Computed values

HSE06 on r²SCAN geometries gives a Zn atom (bonded to 4 O; 2.87 Å from the defect) at an O vacancy holding two H (charge 0; as two H on metals; the missing O was bonded to 2 In and 1 Zn; nearest metals Zn at 1.9 Å, In at 2.0 Å, In at 2.1 Å, In at 3.1 Å and In at 3.4 Å) in a-In-Zn-O (cation ratio In:Zn = 1:1) (remark: such values missed their lab check; a learned potential made the glass; includes a lasting rearrangement of the glass) a ⁶⁷Zn NQCC (C_Q) of -20.3 MHz. r2SCAN predicts that a Zn atom (neighbours O at 2.05, 2.06, 2.09 and 2.12 Å; H at 1.64 Å; nearest metal Ga at 2.81 Å; 1.64 Å from the defect) at interstitial H (charge -1; as H on metal; nearest metals Zn at 1.6 Å, Zn at 1.8 Å, Ga at 2.8 Å, Ga at 2.9 Å and Ga at 3.1 Å) in a-Ga-Zn-O (cation ratio Ga:Zn = 1:2) (remark: such values missed their lab check; a learned potential made the glass; usually not the lowest form at this charge; the sign means little, as η is near 1) has a ⁶⁷Zn NQCC (C_Q) of -22.0 MHz and an EFG asymmetry parameter η of 0.91. HSE06 on r²SCAN geometries predicts that a Zn atom (bonded to 4 O; 3.65 Å from the defect) at an O vacancy (charge +2; the missing O was bonded to 3 In; nearest metals In at 2.1 Å, In at 2.3 Å, In at 2.9 Å, Zn at 2.9 Å and Zn at 3.1 Å) in amorphous In-Zn oxide (In:Zn = 1:5) (remark: such values missed their lab check; a learned potential made the glass; includes a lasting rearrangement of the glass; the sign means little, as η is near 1) has a ⁶⁷Zn NQCC (C_Q) of 22.9 MHz. r2SCAN predicts that a Zn atom (bonded to 4 O; to 5 O without the defect; 3.96 Å from the defect) at interstitial H (charge -1; as a hydroxyl; nearest metals In at 2.3 Å, Zn at 2.5 Å, In at 2.6 Å, Zn at 2.8 Å and In at 2.9 Å) in amorphous indium gallium zinc oxide with an atomic ratio of In:Ga:Zn = 4:2:3 (remark: such values missed their lab check; a learned potential made the glass; metals trap two of the electrons, and in HSE06 such forms are almost never as stable as charge +1; includes a lasting rearrangement of the glass; the sign means little, as η is near 1) has a ⁶⁷Zn NQCC (C_Q) of -19.1 MHz and an EFG asymmetry parameter η of 0.91. LAK on r²SCAN geometries predicts that a Zn atom (bonded to 4 O; 2.50 Å from the defect) at interstitial H (charge +1; as a hydroxyl; nearest metals Ga at 2.4 Å, Zn at 2.5 Å, Zn at 2.5 Å, Ga at 2.7 Å and Ga at 2.8 Å) in amorphous Ga-Zn oxide (Ga:Zn = 2:1) (remark: such values missed their lab check; a learned potential made the glass) has a ⁶⁷Zn NQCC (C_Q) of 21.0 MHz. LAK on r²SCAN geometries gives a Zn atom (bonded to 5 O at 1.99 to 2.19 Å) in a-InGaZnO<sub>4</sub> cooled at a rate of 3 × 10¹² K/s (pristine, quenched model 8) (remark: such values missed their lab check; a learned potential made the glass) a ⁶⁷Zn NQCC (C_Q) of -16.8 MHz. HSE06 on r²SCAN geometries gives a Zn atom (bonded to 4 O at 1.88 to 2.17 Å) in a-In-Zn-O (cation ratio In:Zn = 1:3) (pristine, quenched model 1) (remark: such values missed their lab check; a learned potential made the glass; the sign means little, as η is near 1) a ⁶⁷Zn NQCC (C_Q) of -36.6 MHz. r2SCAN predicts that a Zn atom (bonded to 4 O; 3.65 Å from the defect) at interstitial H (charge +1; as a hydroxyl; nearest metals Zn at 2.4 Å, Zn at 2.6 Å, Zn at 2.9 Å, In at 2.9 Å and In at 3.4 Å) in amorphous indium gallium zinc oxide with an atomic ratio of In:Ga:Zn = 1:1:2 (remark: such values missed their lab check; a learned potential made the glass) has a ⁶⁷Zn NQCC (C_Q) of 17.4 MHz and an EFG asymmetry parameter η of 0.78. r2SCAN gives a Zn atom (bonded to 4 O; 3.05 Å from the defect) at interstitial H (charge +1; as a hydroxyl; nearest metals Zn at 2.4 Å, Zn at 2.5 Å, Zn at 2.7 Å, Ga at 2.9 Å and In at 2.9 Å) in amorphous indium gallium zinc oxide with an atomic ratio of In:Ga:Zn = 1:3:6 (remark: such values missed their lab check; a learned potential made the glass) a ⁶⁷Zn NQCC (C_Q) of -14.7 MHz and an EFG asymmetry parameter η of 0.06. HSE06 on r²SCAN geometries predicts that a Zn atom (bonded to 5 O at 1.97 to 2.24 Å) in a-Ga-Zn-O (cation ratio Ga:Zn = 1:1) (pristine, quenched model 2) (remark: such values missed their lab check; a learned potential made the glass) has a ⁶⁷Zn NQCC (C_Q) of 23.4 MHz. HSE06 on r²SCAN geometries predicts that a Zn atom (bonded to 4 O; 3.67 Å from the defect) at interstitial H (charge -1; as H on metal; nearest metals In at 1.8 Å, In at 2.0 Å, In at 2.8 Å, In at 3.0 Å and In at 3.4 Å) in amorphous indium gallium zinc oxide with an atomic ratio of In:Ga:Zn = 3:1:2 (remark: such values missed their lab check; a learned potential made the glass; usually not the lowest form at this charge; includes a lasting rearrangement of the glass; the sign means little, as η is near 1) has a ⁶⁷Zn NQCC (C_Q) of 11.0 MHz. LAK on r²SCAN geometries predicts that a Zn atom (bonded to 4 O; 3.14 Å from the defect) at an O vacancy holding one H (charge +1; as H on metal; the missing O was bonded to 2 In, 1 Ga and 1 Zn; nearest metals Zn at 1.9 Å, In at 2.2 Å, Ga at 2.4 Å, In at 2.6 Å and Zn at 3.1 Å) in amorphous indium gallium zinc oxide with an atomic ratio of In:Ga:Zn = 2:1:2 (remark: such values missed their lab check; a learned potential made the glass) has a ⁶⁷Zn NQCC (C_Q) of 19.0 MHz. r2SCAN gives a Zn atom (bonded to 4 O; 3.69 Å from the defect) at interstitial H (charge +1; as a hydroxyl; nearest metals Zn at 2.6 Å, Ga at 2.7 Å, Zn at 2.8 Å, Zn at 2.8 Å and In at 2.9 Å) in amorphous indium gallium zinc oxide with an atomic ratio of In:Ga:Zn = 5:1:6 (remark: such values missed their lab check; a learned potential made the glass) a ⁶⁷Zn NQCC (C_Q) of 34.5 MHz and an EFG asymmetry parameter η of 0.64. r2SCAN predicts that a Zn atom (bonded to 4 O at 1.89 to 2.01 Å) in amorphous indium gallium zinc oxide with an atomic ratio of In:Ga:Zn = 1:2:1 (pristine, quenched model 2) (remark: such values missed their lab check; a learned potential made the glass) has a ⁶⁷Zn NQCC (C_Q) of 28.9 MHz and an EFG asymmetry parameter η of 0.55. LAK on r²SCAN geometries predicts that a Zn atom (bonded to 4 O; 3.28 Å from the defect) at an O vacancy (charge 0; the missing O was bonded to 2 Ga and 1 Zn; nearest metals Ga at 1.4 Å, Ga at 1.6 Å, Zn at 1.7 Å, Zn at 3.3 Å and Zn at 3.4 Å) in amorphous Ga-Zn oxide (Ga:Zn = 1:5) (remark: such values missed their lab check; a learned potential made the glass) has a ⁶⁷Zn NQCC (C_Q) of 23.0 MHz. LAK on r²SCAN geometries predicts that a Zn atom (bonded to 4 O at 1.91 to 2.00 Å) in amorphous indium gallium zinc oxide with an atomic ratio of In:Ga:Zn = 2:1:3 (pristine, quenched model 1) (remark: such values missed their lab check; a learned potential made the glass) has a ⁶⁷Zn NQCC (C_Q) of -10.2 MHz.